Relaxed structures from a DFT study of Se on Si's site at the Lomer edge dislocation in Si (Fd-3m)

They can include metastable forms and reference structures, such as a clean host or a free molecule. Learned potentials proposed many of the starting structures, and made any amorphous part.

The defect in the dipole's cell (SeSi559, charge +2, net moment 0.3 μB), relaxed in r2SCAN:
560
Lattice="19.118 -19.3038 -1.9265 19.1181 19.3038 1.9234 0 0 15.3992" pbc="T T T"
Si 19.211 -17.247 0
Si 21.223 -15.862 -0.002
Si 17.396 -15.843 -0.002
Si 15.891 -11.689 -0.002
Si 19.63 -11.738 -0.003
Si 23.472 -11.724 -0.003
Si 12.125 -11.566 0
Si 25.451 -10.358 -0.003
Si 10.194 -10.297 -0.001
Si 14.047 -10.3 -0.001
Si 17.779 -10.324 -0.002
Si 21.552 -10.341 -0.003
Si 8.277 -6.476 0
Si 12.112 -6.476 -0.001
Si 15.816 -6.316 -0.001
Si 19.515 -6.197 -0.001
Si 23.388 -6.149 -0.012
Si 31.331 -6.074 0.022
Si 27.376 -6.008 -0.022
Si 10.194 -5.237 0
Si 6.497 -5.022 0.001
Si 13.893 -5.024 -0.001
Si 17.564 -4.815 -0.001
Si 21.374 -4.8 0
Si 33.379 -4.75 0.004
Si 25.289 -4.713 -0.001
Si 29.4 -4.611 0.021
Si 9.002 -1.242 -0.001
Si 11.38 -1.243 0
Si 5.423 -0.761 0.001
Si 14.955 -0.761 0
Si 1.561 -0.707 0.002
Si 18.81 -0.704 0.003
Si 22.654 -0.651 0.017
Si 35.936 -0.668 0
Si 32.01 -0.557 0.003
Si 26.522 -0.418 0.097
Si 18.858 -18.591 1.923
Si 17.585 -14.488 1.923
Si 21.401 -14.491 1.922
Si 19.534 -13.105 1.922
Si 23.4 -13.127 1.922
Si 15.821 -13.004 1.921
Si 10.195 -9.019 1.925
Si 14.045 -9.019 1.926
Si 17.777 -8.989 1.923
Si 21.551 -8.946 1.918
Si 25.455 -8.917 1.917
Si 29.319 -8.917 1.92
Si 12.125 -7.75 1.924
Si 8.265 -7.75 1.925
Si 15.888 -7.628 1.925
Si 19.619 -7.563 1.924
Si 23.471 -7.555 1.919
Si 27.383 -7.46 1.914
Si 10.192 -3.992 1.924
Si 6.589 -3.721 1.925
Si 13.796 -3.723 1.924
Si 17.37 -3.459 1.924
Si 21.191 -3.433 1.926
Si 25.135 -3.332 1.928
Si 33.489 -3.348 1.925
Si 29.341 -3.104 1.908
Si 8.506 -2.474 1.924
Si 11.879 -2.475 1.925
Si 4.994 -2.093 1.925
Si 15.388 -2.093 1.924
Si 19.177 -2.047 1.925
Si 23.027 -2.013 1.929
Si 35.588 -2.019 1.923
Si 27.039 -1.905 1.909
Si 31.596 -1.899 1.925
Si 7.942 1.902 1.925
Si 12.437 1.901 1.925
Si 3.947 2.026 1.925
Si 16.43 2.027 1.926
Si 20.28 2.064 1.931
Si 34.532 2.096 1.924
Si 27.606 2.45 1.918
Si 30.996 2.451 1.913
Si 10.19 3.119 1.925
Si 14.33 3.349 1.926
Si 6.048 3.351 1.924
Si 18.271 3.444 1.927
Si 22.081 3.483 1.935
Si 25.695 3.717 1.921
Si 32.917 3.704 1.917
Si 29.305 3.965 1.91
Si 8.259 7.493 1.924
Si 12.132 7.489 1.925
Si 16.039 7.571 1.925
Si 19.876 7.567 1.927
Si 23.612 7.622 1.926
Si 27.381 7.741 1.924
Si 10.197 8.935 1.925
Si 14.063 8.934 1.926
Si 17.956 8.959 1.926
Si 21.725 8.984 1.926
Si 25.458 9.007 1.924
Si 23.692 12.991 1.925
Si 16.142 13.126 1.93
Si 19.996 13.105 1.927
Si 18.137 14.496 1.926
Si 21.942 14.49 1.925
Si 24.059 2.133 1.955
Si 19.209 -17.248 3.848
Si 21.222 -15.862 3.847
Si 17.394 -15.843 3.847
Si 15.889 -11.692 3.848
Si 19.631 -11.736 3.846
Si 23.473 -11.722 3.845
Si 12.12 -11.578 3.849
Si 25.452 -10.354 3.845
Si 14.042 -10.308 3.848
Si 17.778 -10.326 3.848
Si 21.553 -10.338 3.845
Si 8.275 -6.474 3.849
Si 12.112 -6.475 3.849
Si 15.818 -6.314 3.848
Si 19.519 -6.195 3.848
Si 23.389 -6.159 3.847
Si 27.353 -6.022 3.844
Si 31.285 -6.033 3.845
Si 10.194 -5.237 3.849
Si 6.494 -5.022 3.85
Si 13.894 -5.024 3.849
Si 17.568 -4.815 3.848
Si 21.383 -4.805 3.849
Si 25.283 -4.737 3.849
Si 33.35 -4.742 3.849
Si 29.317 -4.563 3.843
Si 9.003 -1.241 3.849
Si 11.382 -1.243 3.85
Si 14.963 -0.762 3.849
Si 35.918 -0.668 3.848
Si 26.647 -0.539 3.844
Si 31.976 -0.549 3.85
Si 7.549 0.552 3.849
Si 12.833 0.551 3.849
Si 3.611 0.673 3.849
Si 16.769 0.673 3.85
Si 20.639 0.714 3.85
Si 34.107 0.763 3.847
Si 28.123 1.231 3.846
Si 30.505 1.229 3.847
Si 10.191 4.581 3.849
Si 6.173 4.749 3.849
Si 25.607 5.017 3.849
Si 33.013 5.007 3.843
Si 29.306 5.214 3.84
Si 8.232 6.046 3.849
Si 23.679 6.306 3.849
Si 27.393 6.462 3.846
Si 31.227 6.454 3.842
Si 25.461 10.289 3.85
Si 22.131 15.846 3.85
Si 20.321 17.255 3.849
Si 5.419 -0.761 3.85
Si 1.553 -0.707 3.85
Si 18.829 -0.706 3.85
Si 22.7 -0.662 3.853
Si 24.509 0.769 3.851
Si 14.21 4.746 3.85
Si 18.101 4.812 3.852
Si 21.911 4.829 3.858
Si 12.152 6.043 3.85
Si 16.104 6.171 3.851
Si 19.964 6.204 3.854
Si 17.966 10.346 3.852
Si 21.731 10.318 3.852
Si 14.079 10.354 3.86
Si 16.052 11.729 3.855
Si 19.889 11.74 3.852
Si 23.619 11.679 3.85
Si 12.161 11.796 3.866
Si 18.31 15.867 3.85
Si 18.858 -18.591 5.772
Si 17.586 -14.487 5.772
Si 21.402 -14.49 5.771
Si 19.536 -13.103 5.772
Si 23.401 -13.124 5.772
Si 15.821 -13.004 5.774
Si 10.195 -9.018 5.773
Si 14.045 -9.019 5.771
Si 17.777 -8.989 5.772
Si 21.548 -8.95 5.772
Si 25.45 -8.921 5.772
Si 29.314 -8.916 5.772
Si 12.124 -7.75 5.773
Si 8.264 -7.749 5.774
Si 15.888 -7.628 5.772
Si 19.62 -7.563 5.772
Si 23.466 -7.562 5.772
Si 27.377 -7.471 5.772
Si 10.193 -3.992 5.774
Si 6.588 -3.721 5.774
Si 13.798 -3.723 5.773
Si 17.374 -3.459 5.772
Si 21.2 -3.434 5.772
Si 25.15 -3.338 5.772
Si 33.476 -3.345 5.773
Si 29.32 -3.106 5.772
Si 8.506 -2.474 5.773
Si 11.88 -2.475 5.774
Si 4.992 -2.093 5.774
Si 15.391 -2.094 5.773
Si 19.184 -2.05 5.774
Si 23.042 -2.019 5.773
Si 35.579 -2.021 5.772
Si 27.05 -1.901 5.773
Si 31.579 -1.899 5.772
Si 7.942 1.902 5.774
Si 12.44 1.9 5.774
Si 3.946 2.026 5.774
Si 16.436 2.025 5.774
Si 20.293 2.057 5.773
Si 24.092 2.103 5.773
Si 34.529 2.095 5.771
Si 27.619 2.466 5.772
Si 31 2.464 5.772
Si 10.19 3.119 5.774
Si 14.333 3.348 5.774
Si 6.048 3.351 5.773
Si 18.28 3.439 5.773
Si 22.105 3.463 5.774
Si 25.7 3.715 5.773
Si 32.921 3.71 5.771
Si 29.31 3.979 5.772
Si 8.258 7.495 5.773
Si 12.129 7.491 5.774
Si 16.04 7.568 5.779
Si 19.874 7.57 5.775
Si 23.616 7.618 5.774
Si 27.384 7.735 5.773
Si 10.193 8.938 5.773
Si 14.065 8.929 5.782
Si 17.955 8.96 5.777
Si 21.727 8.981 5.775
Si 25.461 9.003 5.774
Si 29.313 9.004 5.772
Si 23.687 12.993 5.774
Si 16.123 13.135 5.775
Si 19.986 13.109 5.775
Si 18.122 14.498 5.775
Si 21.935 14.49 5.774
Si 19.211 -17.247 7.696
Si 21.223 -15.861 7.696
Si 17.396 -15.842 7.696
Si 15.892 -11.689 7.698
Si 19.631 -11.737 7.698
Si 23.473 -11.722 7.699
Si 12.125 -11.567 7.697
Si 25.452 -10.354 7.699
Si 10.195 -10.298 7.698
Si 14.047 -10.301 7.697
Si 17.78 -10.324 7.697
Si 21.553 -10.338 7.699
Si 8.275 -6.475 7.698
Si 12.112 -6.476 7.698
Si 15.818 -6.315 7.696
Si 19.519 -6.195 7.697
Si 23.388 -6.159 7.698
Si 27.353 -6.022 7.7
Si 31.285 -6.033 7.7
Si 10.194 -5.237 7.698
Si 6.494 -5.022 7.698
Si 13.894 -5.024 7.697
Si 17.568 -4.816 7.697
Si 21.383 -4.805 7.696
Si 25.283 -4.737 7.696
Si 33.35 -4.742 7.696
Si 29.317 -4.563 7.702
Si 9.003 -1.241 7.698
Si 11.382 -1.243 7.699
Si 5.419 -0.761 7.699
Si 14.963 -0.762 7.697
Si 1.553 -0.707 7.699
Si 18.829 -0.706 7.696
Si 22.7 -0.662 7.693
Si 35.918 -0.668 7.695
Si 26.648 -0.539 7.702
Si 31.976 -0.55 7.695
Si 7.549 0.552 7.698
Si 12.833 0.551 7.698
Si 3.611 0.673 7.698
Si 16.77 0.673 7.698
Si 20.639 0.715 7.696
Si 24.509 0.769 7.696
Si 34.107 0.763 7.695
Si 28.123 1.231 7.698
Si 30.505 1.229 7.699
Si 10.19 4.581 7.698
Si 6.173 4.75 7.698
Si 14.21 4.746 7.698
Si 18.104 4.808 7.697
Si 21.912 4.828 7.69
Si 25.608 5.016 7.698
Si 33.013 5.007 7.7
Si 29.307 5.214 7.705
Si 8.231 6.047 7.698
Si 12.15 6.044 7.698
Si 16.108 6.164 7.698
Si 19.965 6.202 7.695
Si 23.68 6.305 7.699
Si 27.394 6.462 7.699
Si 31.227 6.454 7.701
Si 21.728 10.319 7.698
Si 25.46 10.289 7.697
Si 14.062 10.374 7.699
Si 17.96 10.35 7.699
Si 16.043 11.735 7.699
Si 19.884 11.742 7.698
Si 23.617 11.68 7.698
Si 12.134 11.828 7.699
Si 22.128 15.846 7.699
Si 18.304 15.868 7.699
Si 20.317 17.254 7.698
Si 18.867 -18.589 9.62
Si 17.585 -14.488 9.622
Si 21.402 -14.491 9.622
Si 19.535 -13.105 9.622
Si 23.4 -13.127 9.622
Si 15.823 -13.002 9.623
Si 10.195 -9.018 9.623
Si 14.046 -9.017 9.622
Si 17.778 -8.988 9.621
Si 21.551 -8.946 9.626
Si 25.455 -8.917 9.627
Si 29.319 -8.917 9.624
Si 8.264 -7.749 9.623
Si 12.125 -7.75 9.622
Si 15.889 -7.627 9.622
Si 19.62 -7.563 9.621
Si 23.471 -7.555 9.626
Si 27.383 -7.46 9.631
Si 10.192 -3.992 9.623
Si 6.589 -3.722 9.623
Si 13.796 -3.723 9.622
Si 17.37 -3.46 9.621
Si 21.191 -3.434 9.62
Si 25.134 -3.331 9.616
Si 33.489 -3.348 9.62
Si 29.341 -3.104 9.637
Si 8.506 -2.474 9.622
Si 11.879 -2.475 9.623
Si 4.995 -2.093 9.623
Si 15.388 -2.093 9.622
Si 19.177 -2.048 9.622
Si 23.026 -2.013 9.617
Si 35.588 -2.02 9.62
Si 27.039 -1.905 9.636
Si 31.596 -1.898 9.62
Si 7.942 1.902 9.623
Si 12.437 1.9 9.623
Si 3.948 2.026 9.623
Si 16.43 2.027 9.621
Si 20.281 2.062 9.616
Si 24.059 2.133 9.592
Si 34.533 2.096 9.619
Si 27.606 2.45 9.627
Si 30.996 2.451 9.632
Si 10.189 3.12 9.623
Si 14.33 3.349 9.623
Si 6.048 3.351 9.623
Si 18.272 3.442 9.622
Si 22.081 3.482 9.614
Si 25.695 3.717 9.625
Si 32.917 3.704 9.626
Si 29.305 3.965 9.634
Si 8.258 7.494 9.624
Si 12.129 7.491 9.623
Si 16.041 7.567 9.618
Si 19.877 7.566 9.62
Si 23.613 7.622 9.62
Si 27.381 7.741 9.621
Si 10.193 8.938 9.624
Si 14.065 8.928 9.615
Si 17.956 8.957 9.621
Si 21.725 8.983 9.622
Si 25.458 9.006 9.622
Si 23.687 12.993 9.622
Si 16.123 13.135 9.623
Si 19.986 13.109 9.623
Si 18.122 14.498 9.623
Si 21.935 14.49 9.623
Si 26.521 -0.419 11.449
Si 19.211 -17.248 11.547
Si 21.223 -15.862 11.546
Si 17.396 -15.843 11.547
Si 15.892 -11.688 11.547
Si 19.63 -11.738 11.547
Si 23.472 -11.724 11.547
Si 12.124 -11.567 11.548
Si 25.452 -10.358 11.547
Si 10.194 -10.297 11.548
Si 14.047 -10.301 11.548
Si 17.78 -10.324 11.547
Si 21.552 -10.341 11.547
Si 8.277 -6.476 11.548
Si 12.112 -6.476 11.547
Si 15.817 -6.315 11.546
Si 19.515 -6.197 11.546
Si 31.331 -6.074 11.523
Si 10.194 -5.237 11.548
Si 6.496 -5.022 11.548
Si 13.893 -5.023 11.547
Si 17.565 -4.814 11.547
Si 21.374 -4.8 11.546
Si 33.379 -4.75 11.541
Si 25.289 -4.712 11.545
Si 29.4 -4.611 11.523
Si 9.002 -1.242 11.547
Si 11.38 -1.243 11.548
Si 5.423 -0.761 11.548
Si 14.955 -0.762 11.546
Si 1.561 -0.707 11.547
Si 18.809 -0.704 11.544
Si 22.654 -0.652 11.529
Si 35.936 -0.668 11.544
Si 32.01 -0.557 11.541
Si 7.55 0.552 11.548
Si 12.828 0.552 11.548
Si 3.615 0.674 11.548
Si 16.758 0.676 11.547
Si 20.61 0.726 11.544
Si 24.42 0.829 11.528
Si 34.124 0.765 11.544
Si 10.191 4.58 11.548
Si 6.173 4.749 11.548
Si 14.21 4.746 11.548
Si 18.1 4.812 11.547
Si 21.91 4.831 11.543
Si 25.602 5.026 11.544
Si 33.014 5.011 11.547
Si 29.31 5.23 11.546
Si 8.232 6.046 11.548
Si 12.151 6.043 11.548
Si 16.103 6.171 11.547
Si 19.962 6.205 11.547
Si 23.674 6.312 11.546
Si 27.391 6.468 11.547
Si 31.232 6.463 11.545
Si 17.967 10.344 11.546
Si 21.731 10.318 11.547
Si 25.46 10.29 11.547
Si 14.079 10.353 11.537
Si 16.052 11.728 11.543
Si 19.889 11.74 11.546
Si 23.618 11.68 11.547
Si 12.161 11.796 11.532
Si 22.132 15.846 11.547
Si 18.311 15.867 11.547
Si 20.321 17.255 11.546
Si 23.388 -6.149 11.557
Si 27.376 -6.008 11.566
Si 28.122 1.235 11.577
Si 30.513 1.205 11.559
Si 18.868 -18.589 13.474
Si 17.585 -14.488 13.472
Si 21.401 -14.492 13.472
Si 19.534 -13.106 13.472
Si 23.4 -13.128 13.472
Si 15.823 -13.002 13.472
Si 10.194 -9.017 13.474
Si 14.046 -9.017 13.473
Si 17.778 -8.988 13.472
Si 21.548 -8.949 13.472
Si 25.452 -8.922 13.472
Si 29.323 -8.921 13.472
Si 8.264 -7.748 13.474
Si 12.125 -7.749 13.473
Si 15.889 -7.626 13.472
Si 19.62 -7.562 13.472
Si 23.468 -7.561 13.472
Si 27.385 -7.476 13.472
Si 10.191 -3.994 13.473
Si 6.594 -3.724 13.474
Si 13.789 -3.725 13.473
Si 17.348 -3.462 13.472
Si 21.13 -3.442 13.472
Si 33.61 -3.372 13.472
Si 24.929 -3.335 13.472
Si 29.811 -3.336 13.472
Si 8.508 -2.474 13.473
Si 11.875 -2.475 13.474
Si 5.005 -2.092 13.474
Si 15.375 -2.092 13.473
Si 19.142 -2.043 13.473
Si 22.918 -1.983 13.473
Si 35.656 -2.024 13.471
Si 31.768 -1.925 13.471
Se 26.757 -1.763 13.473
Si 7.942 1.902 13.473
Si 12.437 1.901 13.473
Si 3.948 2.026 13.473
Si 16.429 2.027 13.473
Si 20.278 2.065 13.473
Si 24.06 2.141 13.473
Si 34.532 2.096 13.471
Si 27.609 2.496 13.472
Si 30.995 2.46 13.472
Si 10.189 3.12 13.473
Si 14.329 3.35 13.474
Si 6.049 3.351 13.473
Si 18.269 3.445 13.474
Si 22.079 3.485 13.474
Si 25.685 3.734 13.473
Si 32.92 3.707 13.471
Si 29.316 3.989 13.472
Si 8.259 7.493 13.474
Si 12.132 7.489 13.473
Si 16.038 7.57 13.473
Si 19.875 7.568 13.474
Si 23.612 7.622 13.473
Si 27.38 7.742 13.472
Si 10.197 8.935 13.473
Si 14.063 8.933 13.472
Si 17.955 8.959 13.473
Si 21.724 8.984 13.473
Si 25.457 9.007 13.472
Si 23.691 12.991 13.472
Si 16.142 13.125 13.467
Si 19.996 13.105 13.471
Si 18.137 14.496 13.471
Si 21.942 14.49 13.472
Si 7.55 0.552 15.399
Si 12.828 0.552 15.399
Si 3.615 0.674 15.399
Si 16.758 0.676 15.4
Si 20.61 0.727 15.403
Si 24.419 0.829 15.418
Si 34.124 0.764 15.398
Si 28.122 1.235 15.367
Si 30.513 1.205 15.386
Si 10.192 4.58 15.399
Si 6.173 4.748 15.398
Si 14.21 4.746 15.399
Si 18.1 4.812 15.4
Si 21.91 4.831 15.404
Si 25.602 5.026 15.402
Si 33.014 5.011 15.395
Si 29.31 5.23 15.398
Si 8.232 6.045 15.398
Si 12.152 6.043 15.399
Si 16.103 6.171 15.399
Si 19.962 6.205 15.4
Si 23.674 6.312 15.4
Si 27.391 6.468 15.398
Si 31.232 6.463 15.398
Si 17.965 10.347 15.399
Si 21.73 10.318 15.399
Si 25.46 10.29 15.398
Si 14.072 10.365 15.399
Si 16.051 11.733 15.399
Si 19.888 11.741 15.399
Si 23.618 11.681 15.398
Si 12.15 11.816 15.398
Si 22.15 15.843 15.399
Si 18.358 15.858 15.399
Si 20.347 17.254 15.397
